Computed values

rhombohedral InGa4As5 (R3m, #160) by r2SCAN meta-GGA => lowest ω_opt(Γ) (< 0 if imaginary) 39.31 1/cm, average lattice thermal conductivity at 300 K 21.18 W/m-K, lattice thermal conductivity perpendicular to the c axis at 300 K 24.45 W/m-K, c-axis κ_lat at 300 K 14.62 W/m-K, lattice thermal conductivity (κ_xx + κ_yy + κ_zz)/3 at 300 K with one isotope per element 21.49 W/m-K